formula  space group  system  method  remark  result
Ag3Cu4  P1  -  hybrid DFT (HSE06)  -  density of states within about 0.4 eV of the Fermi level 0.229 states/eV per atom
MoCo5Pt6 (001) surface  Immm  11.3-Å-thick slab  PET-OMat-S (machine-learned potential)  -  surface energy 2.1 J/m2
Al4InGaSe6  Cm  -  rev-vdW-DF2  -  calculated band gap 1.2 eV
Ca2Ni3AgSb4  P-4m2  Pt replacing Ag, 1 out of 4  hybrid DFT (HSE06)  -  substitution energy -1.2 eV
Sc4CoNi3 (110) surface  P4/mmm  8.8-Å-thick slab  DFT-PBEsol  -  mean distance to the nearest neighbour 2.559 Å; distance between the film's outermost nuclei 6.712 Å; shortest distance between two atoms 2.462 Å
ordered ScOCl0.5Br0.5  Pmm2  two-dimensional (2D) nanosheet, 2-layer slab  r²SCAN+D3(BJ)-ATM  -  mean electron mass 1.17 m_e
Hf2TiSiO8  I-4m2  Sb replacing Ti, 1 out of 4  r²SCAN+D3(BJ)-ATM  doubtful: it includes the strain energy of another functional's geometry  substitution energy 7.9 eV
SrHN (110) surface  I4mm  10.6-Å-thick slab  hybrid DFT (HSE06)  -  distance between the film's outermost nuclei 9.862 Å; shortest distance between two atoms 1.029 Å
In2GaP3  R3  Pb replacing In (site 2 of 2), 1 out of 16  DFT (LDA)  doubtful: it includes the strain energy of another functional's geometry  substitution energy 1.6 eV
Ti2Ru3Ga (10-10) surface  P-3m1  3.7-Å-thick slab  MS-B86bl  doubtful  density of states within about 0.2 eV of the Fermi level 1.099 states/eV per atom
alpha-cristobalite GeO2  P41212  Be replacing Ge, 1 out of 8  DFT (r2SCAN)  -  net spin moment of the cell 2 μB; largest spin moment on one atom 0.442 μB
ordered Mg0.5Cd0.5S (010) surface  Cm  8.1-Å-thick slab  hybrid DFT (HSE06)  -  ionization energy 6.9 eV
Y3Zn2Al7  R-3m  neutral antisite Al on the Zn sublattice, calculated in a cell of 48 atoms  SOGGA  doubtful  density of states within about 0.4 eV of the Fermi level 0.362 states/eV per atom
stannite-type Cu2CdSnTe4  -  Sb replacing Cu, 1 out of 8  hybrid DFT (HSE06)  doubtful: the run may have ended in a false, metastable or unconverged electronic or spin state  calculated gap between filled and empty levels 0.000 eV
ZrNb4TaGe4  P4/m  -  DFT-PBEsol  -  energy of mixing from Zr5TaGe4 and Nb5TaGe4 in the P4/m structure 9.294 meV/atom
V7Cr  I4/mmm  -  HSE12  -  density of states within about 0.4 eV of the Fermi level 1.029 states/eV per atom